Calculated properties

unsupported 3-cation-layer ZrO2 (101) slab cleaved from the tetragonal P42/nmc phase, pristine surface, indexed using lattice parameters 3.6, 3.6 and 5.2 Å
functional: r²SCAN+rVV10
remark: not checked against measurements
surface stress along the cell's 7.19 Å edge (positive if tensile): 5.51 N/m
surface stress perpendicular to the cell's 7.19 Å edge (positive if tensile): 4.46 N/m
magnitude of the shear surface stress along the cell's 7.19 Å edge: 0.03 N/m

alpha-GeSe (Pnma), Al at an interstitial site (Al_i)
functional: r²SCAN+rVV10 with HSE06 band edges
remark: a lower state may be missing
transition level above valence band (+3/+1): 0.47 eV
transition level below conduction band (+3/+1): 0.88 eV

adsorbed H atom on CHC-precovered Rh(111), CHC precoverage 4.0 × 10¹⁴ cm⁻², slab area 1.01 × 10⁻¹⁴ cm² per cell
functional: rev-vdW-DF2
remark: the surface itself rearranges
net Bader charge on the adsorbate: -0.14 e
work function change on adsorption: 0.02 eV
highest harmonic wavenumber of the adsorbate: 1158 cm-1

gas-phase ion-pair formation e⁻ + Nb(NtBu)(NEt2) → Nb(NtBu)⁻ + NEt2⁺ (rearranged) + e⁻
functional: r²SCAN-D4//ωB97X-D3(BJ)
remark: not checked against measurements; a ground state's spin is unsure
thermochemical threshold energy at 0 K: 7.73 eV

underdense amorphous InGaZnO4 of density 5.53 g/cm³, O atom (bonded to 1 In, 1 Ga and 2 Zn; 2.87 Å from the defect) at interstitial H (charge +1; as a hydroxyl; nearest metals In at 2.5 Å, Zn at 2.6 Å, Zn at 2.8 Å, Ga at 2.9 Å and Zn at 3.2 Å)
functional: HSE06 on r²SCAN geometries
remark: such values missed their lab check; a learned potential made the glass
quadrupole coupling C_Q of ¹⁷O: 1.91 MHz

wurtzite AlN (P63mc), interstitial O, charge -1, spin 1/2, about Cs symmetry, nucleus: N with 4 Al at 1.84 to 1.96 Å, 2.41 Å from the atom with the most spin
functional: HSE06 hybrid DFT
remark: this charge is never the stable one
principal ¹⁴N hyperfine value (smallest in size): 18.4 MHz
principal ¹⁴N hyperfine value (middle in size): 18.7 MHz
principal ¹⁴N hyperfine value (largest in size): 35.7 MHz
core-polarization part of the isotropic ¹⁴N hyperfine coupling: -5.36 MHz

unsupported 6-cation-layer ZrO2 (101) slab cleaved from the tetragonal P42/nmc phase, indexed on a 3.6 × 3.6 × 5.2 Å cell, bare, doped with 1 Si for Zr per 45 Å² cell, dopants in the outermost cation layer
functional: one-shot HSE06 on r²SCAN+rVV10 orbitals and geometries
remark: not checked against measurements
solution energy (taking up α-cristobalite and giving off monoclinic ZrO2): 0.892 eV per Si

tetragonal (P42/nmc) ZrO2 with Gd on 12.5% of the cation sites and compensating vacancies on 3.12% of the O sites, stress-free, one quasi-random Zr28Gd4O62 cell
functional: HSE06 on r²SCAN+rVV10 geometries
remark: not checked against measurements; 4f levels left out
theoretical band gap (counting any defect levels): 5.57 eV

polar orthorhombic (Pca21) ZrO2 with Ca on 9.38% of the cation sites and compensating vacancies on 4.69% of the O sites, 0 GPa, Zr29Ca3O61 quasirandom supercell, single configuration
functional: HSE06 hybrid DFT
remark: not checked against measurements; the polar phase is strongly distorted
theoretical band gap (counting any defect levels): 5.33 eV

the gas-phase dissociative ionization e⁻ + Zr(vinyl)Cl3 → ZrCl3⁺ + C2H3 + 2 e⁻
functional: ωB97M-V//ωB97X-D3(BJ)
remark: not checked against measurements
thermochemical threshold energy at 0 K: 11.28 eV

cristobalite-like GeSe2 (I-42d), La on Ge's site
functional: r²SCAN+rVV10
unpaired electrons (charge +1): 0.0
unpaired electrons (charge 0): 1
unpaired electrons (charge -1): 0.0

am-Ga2O3, O atom (bonded to 4 Ga; 2.29 Å from the defect) at interstitial H (charge -1; as a hydroxyl; nearest metals Ga at 2.4 Å, Ga at 2.5 Å, Ga at 2.5 Å, Ga at 2.6 Å and Ga at 2.9 Å)
functional: HSE06 on r²SCAN geometries
remark: such values missed their lab check; a learned potential made the glass; metals trap two of the electrons, and in HSE06 such forms are almost never as stable as charge +1
quadrupole coupling C_Q of ¹⁷O: 4.53 MHz

short-circuited V(110)/ZrO2(001)/V(110) capacitor with a polar Pca2_1 film, 8 cation planes thick, bcc V strained to fit the film, abrupt single-domain model, polarization counted from cubic fluorite, at the interface that the polarization points toward
functional: r²SCAN+rVV10
remark: not checked against measurements; the film reconstructed here
distance from the film's outermost cations to the electrode's first plane: 2.48 Å
buckling of the electrode's first plane: 0.35 Å
Bader charge of the nearer half of the electrode: 3.74 e/nm²
mean Bader charge of the film's outermost O: -1.36 e
greatest height of the film's O beyond its outermost cations: 1.17 Å

reaction [Pt(OH)(H2O)3]⁺(aq) ⇌ [Pt(OH)2(H2O)2](aq) + H⁺(aq)
functional: r²SCAN-D4/SMD//B3LYP-D4 with no outer waters and a literature proton hydration energy
remark: the same calculation in ωB97M-V/SMD missed its lab check; the method's mean absolute error on like measurements is 4.0 log units
pKa at 25 °C: 1.5

hydroxylated alpha-phase Al2O3 (0001) with 15.3 × 10¹⁴ bridging OH groups per cm², surface O atom (bonded to 2 Al, and to Zr of the adsorbate; accepting an H bond from O; level with the adsorbate-free surface's top heavy atom) beside the adsorbed product of the step O-H* + ZrCl4 → O-ZrCl3* + HCl, coverage = 0.73/nm2
functional: PBEsol ΔSCF on r²SCAN+rVV10 geometries
remark: its lab check passed, but had no case like this; the product may have lower forms
core-level O 1s binding energy (from the vacuum level of the adsorbate-free surface, calibrated to one measured line): 534.25 eV
core-level O 1s binding-energy shift (relative to the substrate's own line): -0.09 eV

hydroxylated wurtzite ZnO(0001), with 5.6 bridging OH per nm², reaction O-H* + ZrCl4 → O-ZrCl3* + HCl (first ligand exchange), 1.08 nm² cell
functional: r²SCAN+rVV10
remark: the polar slab has an unscreened field
zero-point correction to the reaction energy (from the separated reactants to the separated products): -0.08 eV

SiO2 in non-crystalline form, one Ar atom, most favorable site in one cell, center to nearest glass atom 3.28 Å before insertion, shortest contact after insertion 3.30 Å for Ar–O, no thermal motion
functional: r²SCAN+rVV10
remark: a learned potential made the glass
Bader charge of Ar: 0.00 e
largest displacement of an atom of the glass: 0.03 Å
strain energy of the glass: 0.00 eV

polar orthorhombic (Pca21) HfO2 with Si on 6.25% of the cation sites, (001) film at -1% biaxial strain, one quasi-random Hf30Si2O64 cell, uniform polarization reversal through the tetragonal structure
functional: r²SCAN+rVV10
remark: this method missed its lab check; the tetragonal structure is distorted; real films switch at far lower fields
intrinsic coercive field from the path's steepest slope (forward): 13.1 MV/cm
intrinsic coercive field from the path's steepest slope (backward): 18.8 MV/cm

bixbyite In2O3, N dopant on an O site (N_O), charge 0, C1 symmetry, local vibrational mode: the only one, mainly a stretch of In-N
functional: PBEsol at r²SCAN's lattice
remark: its lab check passed, but had no case like this; may lie within the host's longitudinal optical band
harmonic wavenumber: 621 cm-1

reaction of adsorbed SiH4 with adsorbed Br to give adsorbed SiH3 and adsorbed HBr on Mo(110) pre-covered with 6.2 Br atoms per nm², slab area 1.12 × 10⁻¹⁴ cm² per cell
functional: harmonic transition-state theory on rev-vdW-DF2
remark: this method missed its lab check on clean surfaces' barriers; an adsorbed state may be short-lived; the barrier may be too high, as the path starts above the reactants' lowest state; only an estimate, as no saddle converged; further bonds break past the saddle
log10 of the backward rate constant in s⁻¹ (300 °C, per site at unit coverages): 7.5

Si-doped polar orthorhombic Hf0.5Zr0.5O2 (Pca2₁) with Si on 6.25% of cation sites, (111) epitaxial film, biaxial strain of -1%, alloy modelled by one Hf15Zr15Si2O64 SQS, spatially uniform switching by oxygen transit through the metal planes, via Pbcm
functional: HSE06 on r²SCAN+rVV10 geometries
theoretical band gap (at the transition state): 5.49 eV

amorphous mixed oxide of indium, gallium and zinc in the atomic proportions 1:2:1, O atom (bonded to 2 In and 1 Ga; 2.63 Å from the defect) at an O vacancy (charge +2; the missing O was bonded to 2 In and 1 Ga; nearest metals Ga at 2.0 Å, In at 2.0 Å, In at 2.9 Å, In at 3.4 Å and Ga at 3.5 Å)
functional: r2SCAN meta-GGA
remark: such values missed their lab check; a learned potential made the glass; includes a lasting rearrangement of the glass
quadrupole coupling C_Q of ¹⁷O: 5.81 MHz
field-gradient asymmetry η: 0.10

CH2CCHCCH* on Al/Rh-terminated RhAl(110)
functional: rev-vdW-DF2
remark: this method missed its lab check on binding energies
harmonic free energy of adsorption at 10 Pa (200 °C): -1.76 eV
harmonic free energy of adsorption at 10 Pa (300 °C): -1.43 eV
harmonic free energy of adsorption at 10 Pa (400 °C): -1.11 eV

*CH2CHCH2O + *O → *CH2CHCHO + *OH on Cu(111)
functional: optB88-vdW//rev-vdW-DF2
remark: not checked against measurements
reaction energy (each species adsorbed separately): -0.31 eV